According to r2SCAN meta-GGA, W2S3Te [P3m1] (+1% uniaxial strain along [1-100]) has a theoretical band gap of 0.46 eV. According to GGA-PBEsol, Ca$_4$BiAs [I4mm] (at a pressure of 2 GPa) (remark: without LO-TO splitting) has a highest zone-center phonon frequency of 236 cm-1. At the MACE-MPA-0 (machine-learned potential) level, RuCo$_3$Ge$_2$Si$_2$ [Cm] shows a formation energy of -0.33 eV/atom. At the DFT-LDA level, Hf3W3C5 [Cm] (+1.5% biaxial strain in the (001) plane) shows a density of states within about 0.4 eV of the Fermi level of 0.370 states/eV per atom.